first-order saddle point along the gas-phase silylation pathway from IrCl(CO)3 + Si2Cl6 to Ir(SiCl3)(CO)3 + SiCl4, singlet pathway, elementary step 1 of 2 by ωB97X-D3(BJ) => magnitude of ν_imag 86 1/cm, sum of Hirshfeld charges on the atoms of the first reactant 0.26 e
W(110)/a-SiO2/W(110) MIM structure with 1.8 added oxygen atoms per nm², O atom (bonded to 1 Si at 1.64 Å and 2 W at 2.05 to 2.24 Å; 2.1 Å from the defect's centre; 1.3 Å outside the electrode's outer plane) at a W vacancy (in the electrode's outer plane) in a stack by PBEsol ΔSCF on r2SCAN geometries (remark: atoms' shifts narrowly missed their lab check; one small model of the interface; the stack has a lower, rebuilt form; the oxide's binding energies are probably too high) => O 1s XPS peak position in binding energy (EF = 0, calibrated to one measured peak) 531.75 eV